At the r2SCAN on r2SCAN+rVV10 geometries level, the reaction Al-N + H2 → Al-H + H-N of one molecule with one Al-N bond in amorphous Al3O3N network (at a representative 1.97 Å Al–N bond, with the attacked Al coordinated by 3 O and 2 N, and the leaving N by 4 Al at 88°, 98° and 124° to that bond) (remark: not checked against measurements; a learned potential made the glass; other bonds change too; the search is unsure in glasses with a metal) shows an encounter complex energy relative to the infinitely separated molecule and glass of 1.08 eV.

According to r2SCAN+rVV10, a C atom (bonded to 3 H and N; one of 2 alike) of intact adsorbed SiMe3(NMe2) on bare m-HfO2(001) surface (surface concentration Γ = 0.95 nm⁻²) (remark: the surface is metastable, as it has a lower form; a bond of the surface opens) has a length of the C–H bond of 1.09 Å, a length of the C–N bond of 1.49 Å and a Δz above the uppermost heavy atom of the adsorbate-free surface of 2.3 Å.

At the rev-vdW-DF2 level, the band of the Ge-H stretch of GeH bonded to Ge and two Si (one mode per cell) at the reacting site after the step SiH2* → SiH* + H* (bridging neighbouring atoms of two dimers in one row (Ge and Ge)) on otherwise clean Si(001)-2×1 with a top layer of Ge (cell area 2.4 nm²) (remark: the product may have lower forms) shows a harmonic frequency ω of 1966 cm⁻¹.

According to harmonic transition-state theory on RPBE//rev-vdW-DF2, NH2(a) + O(a) → NH(a) + OH(a) on Ni2Al3(10-11) (Al-terminated) has a log10 k_fwd (s⁻¹ per site, unit coverages) at 200 °C of 1.1, a log10 k_fwd (s⁻¹ per site, unit coverages) at 300 °C of 3.2, a log10 k_fwd (s⁻¹ per site, unit coverages) at 400 °C of 4.6 and a lg(k_rev/s⁻¹) at 300 °C, site-normalised, unit coverages of 8.8.

At the TASK level, defect complex of an oxygen vacancy and an added hydrogen atom near the a-ZrO2/a-Al2O3 heterointerface (within non-crystalline Al2O3, 0.1 Å from interface no. 1) (remark: one site in one model; a metastable level in HSE06; the passivant doesn't stay bonded at the defect; the defect moves or rebonds away from this site; a nearby site is lower; a lower state of another sort isn't counted; includes a wider rearrangement of the stack; the same calculation in HSE06 missed its lab check) shows a (+2/+1) charge transition level above the VBM of amorphous ZrO2 of 2.37 eV.

According to DFT (LDA), HfO2 with the monoclinic P21/c structure and dual cation substitution by Ba (6.25%) and W (6.25%) (no applied stress, one SQS realization with cell contents Hf28Ba2W2O64) (remark: not checked against measurements) has a smallest pseudocubic lattice constant of 5.098 Å, an intermediate axis length of the pseudocubic unit cell of 5.184 Å and a longest pseudocubic lattice parameter of 5.245 Å.

At the HSE06-D3(BJ)//r2SCAN+rVV10 level, the etch step (*N)2(*NH)Si(NH2) + HI(g) → (*N)2(*NH)SiI + NH3(g) (HI replacing NH2) on β-Si3N4(0001) with surface densities of 6.0 NH2/nm² and 6.0 NH/nm² (1.50 nm² surface cell) (remark: not checked against measurements; a proton is already shared or passed in the adsorbed state) shows an adsorption energy E_ads prior to reaction, with negative values for exothermic adsorption of -1.38 eV.

According to DFT-r2SCAN, an O atom (neighbours In at 2.11 Å (which has 5 O), In at 2.18 Å (5 O), In at 2.27 Å (6 O), In at 2.27 Å (6 O); 2.71 Å from the defect) at an O vacancy (charge 0; the missing O was bonded to 4 In; nearest metals In at 2.0 Å, In at 2.1 Å, In at 2.3 Å, In at 2.8 Å and In at 3.4 Å) in amorphous form of In2O3 (remark: such values missed their lab check; a learned potential made the glass; the structure isn't a minimum in HSE06; it may ionize in a larger cell; the sign means little, as η is near 1) has a ¹⁷O quadrupolar coupling constant C_Q of -1.74 MHz and a quadrupolar asymmetry parameter ηQ of 0.99.

According to DFT-PBEsol, a triangular 15-atom Co island on the (0001) surface of cobalt metal (Co) (P6_3/mmc) (no reconstruction, monatomic height, on regular lattice sites, (6×6) surface cell, bounded by A-type steps with square microfacets) has an energy gain upon relaxation of 0.55 eV, a mean intra-island bond length of 2.421 Å, an average height above the clean terrace of 1.87 Å and a mean magnetic moment of the island's atoms of 1.8 Bohr magnetons.

At the r2SCAN+rVV10 level, the removal of one surface atom as AuF(g) on initially bare Au(100), after adsorbing 5.9 F per nm² (1.34 nm² cell) (remark: not checked against measurements; an upper bound) shows an E_removal (easiest site found, any ligands from the surface) of 3.84 eV.

At the r2SCAN+rVV10 level, a free-standing (110) film of 4 cation layers cut from rutile (P42/mnm) GeO2 (2×1 cell, with 4 HF taken up on each face per 36 Å² cell) (remark: the same calculation in HSE06 missed its lab check; some molecules are loosely bound and turn easily; sensitive to the arrangement of H; the k-mesh can miss a band edge) shows an ionization energy from the bulk VBM averaged over both surfaces of 8.48 eV.

At the r2SCAN+rVV10 level, hydroxylated MgO(111), with 13.1 bridging OH per nm², after adsorbing 6.6 HCl per nm² (0.92 nm² cell) (remark: a rebuilt layer, which a real surface needn't reach) shows an average Bader charge, before surface modification, on surface Mg atoms that receive 1 added Cl of 1.75 e, a mean Bader charge of surface Mg bonded to 1 added Cl, after modification of 1.75 e, a ⟨d(Mg–O)⟩ of the intact back bonds before modification for surface Mg bonded to 1 of the added Cl atoms of 2.067 Å and a final mean length of surviving Mg–O back bonds at surface Mg coordinated by 1 added Cl of 2.070 Å.

According to DFT-HSE06, Si on Al's site near the interface of amorphous Al2O3 on amorphous SiO2 (1.7 Å into the amorphous Al2O3 from interface 2, at a site bonded to 4 O) (remark: one site in one model; a metastable level; the glass itself may hold the carrier; includes a wider rearrangement of the stack; not converged with the cell's size; this method missed its lab check; includes rebonding) has an energy of the vertical 0 → +1 charge transition level measured from the valence band edge of amorphous Al2O3 of 2.29 eV, an energy gained by relaxing the defect in charge state +1 from the geometry of charge state 0 of 2.92 eV and a configuration-coordinate difference ΔQ between the +1 and 0 charge states of 5.4 amu^½ Å.

At the DFT-r2SCAN level, Ge-doped Ir Σ5 (310)[001] symmetric tilt grain boundary (fcc) (most stable site, solute coverage of 1 atom per 0.94 nm²) shows a shortest Ge-Ir distance from the solute of 2.43 Å, a Ge solute charge from Bader analysis of 0.71 e and a Voronoi volume of the Ge solute of 14.8 Å^3.

According to r2SCAN + Landauer transport, W replacing Ni at a (101) twin boundary in NiSi (MnP-type) (solute concentration per unit boundary area: 0.99 nm⁻²) (remark: this method missed its lab check on pure metals' clean boundaries; a lower structure may exist; may not be converged) has a solute-induced increase in specific grain boundary resistance of 0.32 fΩ m², a Sharvin-corrected specific resistance of 2.00 fΩ m², a mean reflection coefficient for electrons of 55.5 % and a specific Landauer conductance (per unit area) of 0.2778 ×10¹⁵ S/m².

At the DFT-r2SCAN level, the N_P–Vac_P center in zinc-blende indium(III) phosphide (charge -1, C1 symmetry, atom: the defect's N, with 4 In as neighbours) shows a highest single-atom vibrational wavenumber with all other atoms frozen of 446 cm⁻¹, a ν̃_E (intermediate-stiffness axis, all other atoms fixed) of 432 cm⁻¹ and a lowest vibrational wavenumber from the single-atom partial Hessian (all other atoms frozen) of 384 cm⁻¹.

According to DFT-r2SCAN, a Pt_Mg center in magnesium zinc oxide (MgZnO2) (Pmc2_1) (atomically ordered alloy) (remark: this charge state isn't settled) has a Q_Bader(Pt), q = +1 of 1.08 e and a Q_Bader(Pt), q = 0 of 0.67 e.

At the PBEsol at r2SCAN's lattice level, the F_O–N_O center in tetragonal rutile stannic oxide (charge 0, C2v symmetry, local vibrational mode: the highest of 3) (remark: its lab check passed, but had no case like this; may lie within the host's longitudinal optical band) shows a harmonic frequency ω of 795 cm⁻¹.

According to r2SCAN ΔSCF on HSE06 geometries, an O atom (bonded to 3 Al at 1.77 to 1.97 Å; 2.3 Å from the defect's centre; 5.2 Å into the amorphous Al2O3 from the interface) at an O vacancy (charge +2; 6.7 Å into the amorphous Al2O3 from the interface) in a stack of Al2O3/Si(001) stack (remark: atoms' shifts narrowly missed their lab check; one small model of the interface; includes a wider rearrangement of the stack; atoms move off their sites) has an O 1s chemical shift from the average binding energy in the bulk-like region of the amorphous Al2O3 in the absence of the defect of 0.14 eV.

According to rev-vdW-DF2//r2SCAN+rVV10, the reaction O-H* + O-GeMe3* → (O)2GeMe2* + CH4 (later ligand exchange; following O-H* + GeMe4 → O-GeMe3* + CH4; the grafted Ge is bonded to one O of the surface) on amorphous SiO2 with 4.1 OH per nm² (1.45 nm² cell) (remark: r2SCAN+rVV10 missed its lab check on barriers; one patch of a glass that a learned potential made) has an activation energy of 2.02 eV and a back-reaction barrier from the surface-bound products of 2.31 eV.

At the binary-encounter-Bethe (BEB) theory on G0W0 levels//ωB97X-D3(BJ) level, gaseous AlMe2(hfac) (name: (hexafluoroacetylacetonato)dimethylaluminium) (remark: not checked against measurements) shows an electron-impact TICS at 70 eV of 25.7 Å², an electron-impact TICS at 100 eV of 26.3 Å², an electron-impact TICS at 200 eV of 22.6 Å², an electron-impact TICS at 500 eV of 14.2 Å² and an electron-impact TICS at 1000 eV of 8.89 Å².

According to DFT-r2SCAN, an H on metal at an O vacancy holding one H (charge -1; with two electrons trapped on metals) in low-density amorphous InGaZnO4 (5.53 g/cm³) (remark: such values missed their lab check, which had only other elements; a learned potential made the glass; some sites may ionize in a larger cell; some sites aren't minima in HSE06; some sites include a lasting rearrangement of the glass; most sites are probably less stable than at charge +1) has an absolute ²H quadrupole coupling constant C_Q, averaged over 29 sites of 0.063 MHz, a minimum magnitude of the ²H quadrupolar coupling constant C_Q over 29 sites of 0.023 MHz, a ²H C_Q magnitude (max. of 29 sites) of 0.090 MHz, a spread (1 s.d.) in the absolute value of the nuclear quadrupole coupling constant C_Q of ²H among 29 sites of 0.017 MHz and a size of the quadrupole coupling C_Q of ²H, mean over the 6 sites where it's bonded to 1 Ga of 0.073 MHz.

At the DFT-r2SCAN level, Na diffusion via vacancies in tantalum mononitride (TaN) (P-6m2) (on the Ta sublattice, in a pair with one Ta vacancy) (remark: not checked against measurements; a structure wasn't relaxed in its final electronic state) shows a solute–vacancy binding energy (positive = attractive) of 0.81 eV.

According to r2SCAN with half a core hole, an O atom (neighbours Zn at 1.94 Å (which has 5 O), In at 2.17 Å (6 O), In at 2.18 Å (6 O), In at 2.38 Å (6 O)) in amorphous mixed oxide of indium, gallium and zinc in the atomic proportions 10:1:1 (defect-free, melt-quenched sample 5, broadened by 1 eV, energy scale aligned to the experimental peak of ZnO) (remark: such values missed their lab check; a learned potential made the glass) has a rising-edge energy at 0.25 Mb in the O K-edge absorption spectrum of 531.50 eV, a centroid energy of the O K-edge absorption spectrum between 528 and 548 eV of 538.26 eV, an energy position of peak 1 of 3 in the O K-edge X-ray absorption near-edge structure of 533.3 eV, an O K-edge absorption peak energy (2nd of 3 peaks) of 535.5 eV and a photon energy at the 3rd of 3 O K-edge absorption maxima of 538.5 eV.